Computed values

the Rb$_2$NiBr$_4$Cl$_2$(101) surface (I4/mmm, tetragonal) (17.3 Å slab) was studied in DFT (r2SCAN), where its electron affinity equals 5.9 eV.

A neutral Ni vacancy defect (next to 10 Ni) in HfNi$_{11}$P (C2/m, monoclinic) (26 atoms per supercell) was studied in DFT (PBEsol), where its density of states within about 0.4 eV of the Fermi level equals 1.410 states/eV per atom, its spin polarisation near the Fermi level equals -2.45 % and its largest spin moment on one atom equals 0.051 μB.

Within DFT (PBEsol), the FrKI$_2$(11-20) surface (R-3m, rhombohedral) (13.0 Å slab) is found to have an ionization energy of 5.2 eV.

Within DFT (PBEsol), the (100) surface of CaAl4 (I4/mmm) (10.7 Å film) is found to have a work function of 3.9 eV.